Compound; Symmetry; System; Functional; Cell volume per atom [Å^3/atom]
Al3B2As5; Imm2; -; PET-MAD-S 1.6 (machine-learned potential); 19
tetragonal ordered Ga0.5Al0.5P; P-4m2; -1.5% uniaxial strain along [100]; PET-OMat-S (machine-learned potential); 21